Computed values

## magnesium and silicon co-doped Al₀.₇₅Sc₀.₂₅N, hexagonal BN-like polymorph with planarity enforced, 8.33% and 8.33% of cation sites respectively, zero pressure, one Al₂₈Sc₁₂Si₄Mg₄N₄₈ SQS
HSE06 on r2SCAN+rVV10 geometries results
remark: not checked against measurements
highest occupied level relative to that of the wurtzite phase, aligned at the anions: 0.80 eV
CBO with respect to the wurtzite phase (anion-aligned, positive if higher than in wurtzite): -0.08 eV

## zinc blende Al0.67Sc0.33N with C on 4.17% of the anion sites and O on 4.17% of the anion sites, stress-free, one quasi-random Al32Sc16C2N44O2 cell
HSE06 on r2SCAN+rVV10 geometries results
remark: not checked against measurements
highest occupied level relative to that of the wurtzite phase, aligned at the anions: 0.07 eV
CBO with respect to the wurtzite phase (anion-aligned, positive if higher than in wurtzite): -0.59 eV

## layered hexagonal polymorph of Al₀.₇₅Sc₀.₂₅N (kept unbuckled) containing 2.08% calcium in its cation sublattice and 2.08% oxygen in its anion sublattice, zero pressure, one Al₃₅Sc₁₂CaN₄₇O SQS
HSE06 on r2SCAN+rVV10 geometries results
remark: not checked against measurements
highest occupied level relative to that of the wurtzite phase, aligned at the anions: 1.16 eV
CBO with respect to the wurtzite phase (anion-aligned, positive if higher than in wurtzite): -0.37 eV